{"formula": "monoclinic Rh₂Pt₆Zn", "sg": "C2/m", "xc": "DFT-r2SCAN", "mean net atomic charge of Rh from Bader analysis [e]": 0.18, "mean net atomic charge of Pt from Bader analysis [e]": -0.18, "mean net atomic charge of Zn from Bader analysis [e]": 0.72}
{"formula": "Ba3LaIr2O9", "sg": "C2/c", "xc": "DFT-r2SCAN", "mean net atomic charge of Ba from Bader analysis [e]": 1.61, "mean net atomic charge of La from Bader analysis [e]": 2.07, "mean net atomic charge of Ir from Bader analysis [e]": 1.81, "mean net atomic charge of O from Bader analysis [e]": -1.17}
{"formula": "orthorhombic YPu₃Te₄", "sg": "Cmmm", "xc": "r2SCAN+rVV10", "mean net atomic charge of Y from Bader analysis [e]": 1.71, "mean net atomic charge of Pu from Bader analysis [e]": 1.31, "mean net atomic charge of Te from Bader analysis [e]": -1.41}
{"formula": "trigonal FrGaCr₂O₈", "sg": "P-3", "xc": "r2SCAN+U", "mean net atomic charge of Fr from Bader analysis [e]": 0.95, "mean net atomic charge of Ga from Bader analysis [e]": 2.11, "mean net atomic charge of Cr from Bader analysis [e]": 2.23, "mean net atomic charge of O from Bader analysis [e]": -0.94}
{"formula": "monoclinic RbRaVS₄", "sg": "P2₁/m", "xc": "r2SCAN+rVV10", "mean net atomic charge of Rb from Bader analysis [e]": 0.84, "mean net atomic charge of Ra from Bader analysis [e]": 1.53, "mean net atomic charge of V from Bader analysis [e]": 1.60, "mean net atomic charge of S from Bader analysis [e]": -0.99}
{"formula": "Hf5Ru4Zn", "sg": "P4/mmm", "xc": "DFT-r2SCAN", "mean net atomic charge of Hf from Bader analysis [e]": 1.51, "mean net atomic charge of Ru from Bader analysis [e]": -1.62, "mean net atomic charge of Zn from Bader analysis [e]": -1.06}
{"formula": "tetragonal SrRuRhP₂", "sg": "I-4m2", "xc": "DFT-r2SCAN", "mean net atomic charge of Sr from Bader analysis [e]": 1.46, "mean net atomic charge of Ru from Bader analysis [e]": -0.09, "mean net atomic charge of Rh from Bader analysis [e]": -0.29, "mean net atomic charge of P from Bader analysis [e]": -0.54}
{"formula": "Ag4MgMo2Te8O24", "sg": "P1", "xc": "r2SCAN+U", "mean net atomic charge of Ag from Bader analysis [e]": 0.67, "mean net atomic charge of Mg from Bader analysis [e]": 1.77, "mean net atomic charge of Mo from Bader analysis [e]": 2.66, "mean net atomic charge of Te from Bader analysis [e]": 2.38, "mean net atomic charge of O from Bader analysis [e]": -1.20}